Within DFT (PBEsol), Ta2Pd (space group P4/nmm) is found to have an elastic constant C33 of 296.2 GPa, an elastic constant C44 of 92.19 GPa, a Drude plasma energy (mean over directions) of 5.040 eV, a Drude plasma energy (in the basal plane) of 5.517 eV, a Drude plasma energy (along c) of 3.916 eV and a resistivity times mean free path, ρλ (mean over directions) of 9.167 10⁻¹⁶ Ω m².
Within DFT (PBEsol), tetragonal TaCoAl5 (space group P4/mmm) is found to have an elastic constant C33 of 257.1 GPa, an elastic constant C44 of 75.75 GPa, a Poisson's ratio (Hill average) of 0.260, a longitudinal speed of sound in a polycrystal of 6.338 km/s, a transverse speed of sound in a polycrystal of 3.610 km/s and an elastic Debye temperature of 483.4 K.
Within vdW-DF2, TiMoSi2C4 (space group P3m1) is found to have an elastic constant C33 of 322.9 GPa, an elastic constant C44 of 65.30 GPa, a Poisson's ratio (Hill average) of 0.281, a longitudinal speed of sound in a polycrystal of 8.291 km/s, a transverse speed of sound in a polycrystal of 4.578 km/s and an elastic Debye temperature of 656.5 K.
trigonal CsBaSbBr6 (space group P312) was studied in DFT (PBEsol), where its elastic constant C33 equals 6.85 GPa, its elastic constant C44 equals 4.34 GPa, its Poisson's ratio (Hill average) equals 0.359, its longitudinal speed of sound in a polycrystal equals 1.864 km/s, its transverse speed of sound in a polycrystal equals 0.875 km/s and its elastic Debye temperature equals 82.51 K.
Within DFT (PBEsol), tetragonal indium orthoarsenate (space group I-4) is found to have an elastic constant C33 of 14.00 GPa, an elastic constant C44 of 6.45 GPa, a Poisson's ratio (Hill average) of 0.328, a longitudinal speed of sound in a polycrystal of 2.475 km/s, a transverse speed of sound in a polycrystal of 1.253 km/s and an elastic Debye temperature of 157.7 K.
tetragonal CuGa4AlTe8 (space group P-42m) was studied in DFT (PBEsol), where its elastic constant C33 equals 53.23 GPa, its elastic constant C44 equals 26.41 GPa, its Poisson's ratio (Hill average) equals 0.257, its longitudinal speed of sound in a polycrystal equals 3.373 km/s, its transverse speed of sound in a polycrystal equals 1.930 km/s and its elastic Debye temperature equals 207.0 K.
hexagonal Zr5CN4 (space group P-6m2) was studied in DFT (PBEsol), where its elastic constant C33 equals 629.0 GPa, its elastic constant C44 equals 29.18 GPa and its Poisson's ratio (Hill average) equals 0.330.
Within hybrid DFT (HSE06), tetragonal BaZrPt (space group P4/nmm) is found to have an elastic constant C33 of 51.72 GPa, an elastic constant C44 of 15.10 GPa, a Poisson's ratio (Hill average) of 0.308, a longitudinal speed of sound in a polycrystal of 3.078 km/s, a transverse speed of sound in a polycrystal of 1.621 km/s and an elastic Debye temperature of 175.6 K.
hexagonal Hf4InGaC2 (space group P-6m2) was studied in DFT (PBEsol), where its elastic constant C33 equals 262.3 GPa, its elastic constant C44 equals 96.09 GPa, its Poisson's ratio (Hill average) equals 0.210, its longitudinal speed of sound in a polycrystal equals 4.949 km/s, its transverse speed of sound in a polycrystal equals 3.000 km/s and its elastic Debye temperature equals 387.1 K.
Within DFT (LDA), trigonal SnGe4C (space group P3m1) is found to have an elastic constant C33 of 181.8 GPa, an elastic constant C44 of 44.46 GPa, a Poisson's ratio (Hill average) of 0.276, a Vickers hardness (empirical estimate) of 6.172 GPa, a longitudinal speed of sound in a polycrystal of 4.756 km/s and a transverse speed of sound in a polycrystal of 2.645 km/s.
tetragonal CaNi4SiP2 (space group P4/mmm) was studied in DFT (PBEsol), where its elastic constant C33 equals 251.2 GPa, its elastic constant C44 equals 82.74 GPa, its Poisson's ratio (Hill average) equals 0.310, its longitudinal speed of sound in a polycrystal equals 6.417 km/s, its transverse speed of sound in a polycrystal equals 3.365 km/s and its elastic Debye temperature equals 474.7 K.
SrRu2P2 (space group I4/mmm) was studied in DFT (PBEsol), where its elastic constant C33 equals 77.76 GPa, its elastic constant C44 equals 42.88 GPa, its Poisson's ratio (Hill average) equals 0.237, its longitudinal speed of sound in a polycrystal equals 5.124 km/s, its transverse speed of sound in a polycrystal equals 3.007 km/s and its elastic Debye temperature equals 380.7 K.
tetragonal Pd8Ag (space group I4/mmm) was studied in DFT (PBEsol), where its elastic constant C33 equals 234.9 GPa, its elastic constant C44 equals 83.66 GPa, its highest zone-centre vibration of the computed cell equals 198.7 cm⁻¹, its Poisson's ratio (Hill average) equals 0.366, its longitudinal speed of sound in a polycrystal equals 4.735 km/s and its transverse speed of sound in a polycrystal equals 2.178 km/s.
tetragonal Na3Au2I (space group P4/mmm) was studied in DFT (PBEsol), where its elastic constant C33 equals 41.02 GPa, its elastic constant C44 equals 8.42 GPa, its Poisson's ratio (Hill average) equals 0.297, its longitudinal speed of sound in a polycrystal equals 2.435 km/s, its transverse speed of sound in a polycrystal equals 1.309 km/s and its elastic Debye temperature equals 150.2 K.
rhombohedral ordered PbS0.4Se0.6 (space group R-3m) was studied in DFT (PBEsol), where its elastic constant C33 equals 80.24 GPa, its elastic constant C44 equals 49.07 GPa, its Poisson's ratio (Hill average) equals 0.265, its longitudinal speed of sound in a polycrystal equals 3.463 km/s, its transverse speed of sound in a polycrystal equals 1.958 km/s and its elastic Debye temperature equals 215.3 K.
Within DFT (PBEsol), trigonal Nb3VGa2C2 (space group P3m1) is found to have an elastic constant C33 of 298.9 GPa, an elastic constant C44 of 143.3 GPa, a Poisson's ratio (Hill average) of 0.243, a longitudinal speed of sound in a polycrystal of 6.803 km/s, a transverse speed of sound in a polycrystal of 3.962 km/s and an elastic Debye temperature of 548.8 K.